When an O atom (neighbours Zn at 1.97 Å (which has 4 O), Zn at 2.00 Å (4 O), Zn at 2.02 Å (5 O), In at 2.11 Å (6 O)) in amorphous In-Zn mixed oxide with a molar In-to-Zn ratio of 1:3 (melt-quench model no. 1, without defects, 1 eV smearing, energy calibration from the experimental ZnO peak position) is calculated with r2SCAN with half a core hole (remark: not checked against measurements; a learned potential made the glass), the σ_peak (O K-edge absorption, 1st of 3 peaks) is 1.03 Mb, the O K-edge absorption cross section at the 2nd of 3 peaks is 1.09 Mb and the oxygen K-edge X-ray absorption cross section at peak 3 of 3 is 0.59 Mb. When an N atom (bonded to N) of intact adsorbed N2 on Ru(0001) surface with a 1/4 ML p(2×2) oxygen adlayer in hcp hollow sites (coverage 0.99 × 10¹⁴ cm⁻²) is calculated with r2SCAN+rVV10, the interatomic distance between bonded N atoms is 1.11 Å and the vertical position with respect to the top non-H surface atom prior to adsorption is 1.9 Å.